Calculated properties

MgLi2SiTe4 [I-42m]
functional: r2SCAN
volume: 30.4 Å³/atom

Mg₂YBiO₆ [R3]
functional: TASK
mean electron effective mass: 0.79 m_e

Mn2RuSn [F-43m], spins up-down-up-down
functional: PBEsol
largest spin moment on one atom: 2.982 μB

Ag₅Si [Amm2], uniaxially strained by +1% along [100]
functional: r2SCAN
computed band gap: 0.00 eV